1. fluorine substituting for oxygen in amorphous indium gallium zinc oxide (In:Ga:Zn = 1:4:1), charge -1, as a fluoride ion, with two electrons trapped near it, with F bonded to Ga at 1.88 Å, Zn at 2.26 Å: DFT-r2SCAN (remark: a learned potential made the glass) harmonic wavenumber of the highest localised defect vibration (host immobilised) 417 cm⁻¹, Bader effective charge of that F -0.80 e
2. F_i in low-density a-InGaZnO4 (ρ = 5.53 g/cm³), charge -1, as a fluoride ion, with F bonded to Zn at 1.92 Å, Zn at 2.02 Å, In at 2.39 Å: DFT-r2SCAN (remark: a learned potential made the glass) harmonic wavenumber of the highest localised defect vibration (host immobilised) 432 cm⁻¹, Bader effective charge of that F -0.79 e